With RPBE, we obtain for the (201) surface of MgN4Ti3 [Cmmm, no. 65] an adsorption energy of H by RPBE of 0.30 eV.
With RPBE, we obtain for the (001) surface of B4Cr4Ga [P-4m2, no. 115] an adsorption energy of H by RPBE of -0.28 eV, an adsorption energy of S by RPBE of -0.89 eV and an adsorption energy of H less that of S by RPBE of 0.60 eV.
Calculations on the (011) surface of MnP-type palladium monosilicide (slab: large) with RPBE yield an adsorption energy of H by RPBE of -0.49 eV, an adsorption energy of CO by RPBE of -0.41 eV and an adsorption energy of H less that of CO by RPBE of -0.08 eV.
Calculations on the (101) surface of AsCaPd [Pnma, no. 62] with RPBE yield an adsorption energy of H by RPBE of -0.06 eV.
Calculations on the (010) surface of NiPrSn3 [Cmmm, no. 65] with RPBE yield an adsorption energy of H by RPBE of -0.04 eV, an adsorption energy of CH3 by RPBE of 0.52 eV and an adsorption energy of H less that of CH3 by RPBE of -0.56 eV.
Calculations on the (100) surface of C8Hf7Ta [Fm-3m, no. 225] (slab: large) with RPBE yield an adsorption energy of H by RPBE of -0.30 eV.
With RPBE, we obtain for the (001) surface of C3Ta3W4 [P4/nmm, no. 129] an adsorption energy of H by RPBE of 0.14 eV.
With RPBE, we obtain for the (221) surface of Ni5Pt3 [Cmmm, no. 65] an adsorption energy of H by RPBE of -0.38 eV, an adsorption energy of O by RPBE of 0.41 eV and an adsorption energy of H less that of O by RPBE of -0.80 eV.